DFT results

Formula; Space group; Functional; Elastic constant C45 [GPa]; Elastic constant C46 [GPa]; Elastic constant C56 [GPa]
C8H16N2O12Se2V2; P-1; r2SCAN+rVV10; -1.5; 1.6; 5.3